Simulation summary

| Compound | Symmetry | System | Method | Remark | Result |
|---|---|---|---|---|---|
| ScRh6C2Te2 | Pm, No. 6 | - | LDA | - | electronic DOS in a window of about ±0.4 eV centered on the Fermi energy 0.552 states/eV per atom |
| InNbTe4 | Imma, No. 74 | - | PBEsol | - | electronic DOS in a window of about ±0.4 eV centered on the Fermi energy 0.562 states/eV per atom |
| Li6CoMnN4 | I222 | -0.75% biaxial strain in the (001) plane | WC | doubtful | electronic DOS in a window of about ±0.4 eV centered on the Fermi energy 0.402 states/eV per atom; elastic strain energy 1.011 meV/atom; mean in-plane stress σ_∥ (positive = tensile) -2.542 GPa |
| FeCoP | Pnma, No. 62 | - | MS2 | - | electronic DOS in a window of about ±0.4 eV centered on the Fermi energy 0.294 states/eV per atom; spin polarization ratio near the Fermi energy -0.51 %; maximum site-projected spin moment 1.735 μB |
| HfTaV4N6 | P3m1, No. 156 | ε_biax = -0.8% in the (10-10) plane | r²SCAN | - | electronic DOS in a window of about ±0.4 eV centered on the Fermi energy 0.695 states/eV per atom; elastic strain energy 2.066 meV/atom; mean in-plane stress σ_∥ (positive = tensile) -4.232 GPa |
| Hf8C3N3 | Cm | Cm order with 50% unlike pairs | PBEsol | - | electronic DOS in a window of about ±0.4 eV centered on the Fermi energy 0.433 states/eV per atom; ΔE relative to the C2/m ordered structure (33% unlike pairs) -7.856 meV/atom |
| Mg14SiAs | Amm2 | - | PBE | - | electronic DOS in a window of about ±0.4 eV centered on the Fermi energy 0.420 states/eV per atom |
| HfZr2N3 | P-3m1, No. 164 | ε = +2.4% along [11-20], all other strain components zero | r²SCAN | - | electronic DOS in a window of about ±0.4 eV centered on the Fermi energy 0.321 states/eV per atom; elastic strain energy 9.359 meV/atom; longitudinal stress in uniaxial tension (+) or compression (−) 10.64 GPa |
| TiMoSSe3 | P3m1, No. 156 | - | r²SCAN+rVV10 | - | electronic DOS in a window of about ±0.4 eV centered on the Fermi energy 0.193 states/eV per atom |
| MnFe2PtNi12 | R-3m, No. 166 | - | PBEsol | - | electronic DOS in a window of about ±0.4 eV centered on the Fermi energy 1.070 states/eV per atom; spin polarization ratio near the Fermi energy -40.92 %; maximum site-projected spin moment 2.947 μB |
| Sc3B5As8 | Pm | - | revTPSS | - | electronic DOS in a window of about ±0.4 eV centered on the Fermi energy 0.250 states/eV per atom |
| Ti3Pt2CuAl6 | Imm2, No. 44 | - | LDA | - | electronic DOS in a window of about ±0.4 eV centered on the Fermi energy 0.525 states/eV per atom |
| ZrTaTi6Si8 | Pmm2, No. 25 | - | PBE | - | electronic DOS in a window of about ±0.4 eV centered on the Fermi energy 0.604 states/eV per atom |
| Mo9PtNiCu | P4mm, No. 99 | - | PW91 | - | electronic DOS in a window of about ±0.4 eV centered on the Fermi energy 0.762 states/eV per atom |
| Hf3Nb2WN6 | Cmmm, No. 65 | - | PBEsol | - | electronic DOS in a window of about ±0.4 eV centered on the Fermi energy 0.439 states/eV per atom |
| Ta2V3Si | P63/mmc, No. 194 | ε_biax = +1.5% in the (0001) plane | r²SCAN | - | electronic DOS in a window of about ±0.4 eV centered on the Fermi energy 1.008 states/eV per atom; elastic strain energy 5.856 meV/atom; mean in-plane stress σ_∥ (positive = tensile) 3.879 GPa |
| NiCu8Sb3 | I-4m2 | +1% uniaxial strain along [001], other dimensions held | PBEsol | - | electronic DOS in a window of about ±0.4 eV centered on the Fermi energy 0.376 states/eV per atom; elastic strain energy 0.598 meV/atom; longitudinal stress in uniaxial tension (+) or compression (−) 1.768 GPa |
| HfTi3Si8 | C222, No. 21 | - | PBEsol | - | electronic DOS in a window of about ±0.4 eV centered on the Fermi energy 0.337 states/eV per atom |
| GaSb | Pa-3 | - | PBEsol | - | electronic DOS in a window of about ±0.4 eV centered on the Fermi energy 0.181 states/eV per atom |
| AgAl5 | Pmmn, No. 59 | P = 1.5 GPa | PBEsol | - | electronic DOS in a window of about ±0.4 eV centered on the Fermi energy 0.396 states/eV per atom |
| Ti2NbCo4Al5 | Pm | -0.75% biaxial strain in the (100) plane | PBEsol | - | electronic DOS in a window of about ±0.4 eV centered on the Fermi energy 0.781 states/eV per atom; elastic strain energy 1.224 meV/atom; mean in-plane stress σ_∥ (positive = tensile) -2.076 GPa |
| MnNiSb6 | C2/m | - | LDA | - | electronic DOS in a window of about ±0.4 eV centered on the Fermi energy 0.462 states/eV per atom; spin polarization ratio near the Fermi energy -57.70 %; maximum site-projected spin moment 1.189 μB |
| Zr2Sn3Se10 | C2/m | +3% biaxial strain in the (100) plane | PBE+D3(BJ) | - | electronic DOS in a window of about ±0.4 eV centered on the Fermi energy 0.270 states/eV per atom; elastic strain energy 11.17 meV/atom; mean in-plane stress σ_∥ (positive = tensile) 2.259 GPa |
| Rb2Ag8Te3Se3 | Pmm2, No. 25 | - | PBEsol | - | electronic DOS in a window of about ±0.4 eV centered on the Fermi energy 0.350 states/eV per atom |